formula & space group & system & method & remark & result \\
\hline
SiC & P6$_3$mc & Fe on Si's site at the C core of the basal 30° Shockley partial, 4H polytype, Burgers vector 1/3⟨1-100⟩, line along ⟨11-20⟩, glide plane (0001), core structure: glide set, with its core atoms paired along the line, one defect per 12.3 Å of line & DFT-r2SCAN & this method missed its lab check in Si; an electronic state is unsure & binding energy to the dislocation (positive if they attract, Fermi level 0.44 eV above the valence band) 1.21 eV; binding energy to the dislocation (positive if they attract, Fermi level 1.85 eV above the valence band) 0.93 eV \\
Si & Fd-3m & interstitial Hf at the perfect 60° dislocation, Burgers vector 1/2⟨110⟩, line along ⟨110⟩, glide plane (111), core structure: glide set, with a 5/7 ring and its core atoms paired along the line, one defect per 15.4 Å of line & DFT-r2SCAN & this method missed its lab check; the clean dislocation would itself be charged & binding energy to the dislocation (positive if they attract, charge +1) 1.39 eV \\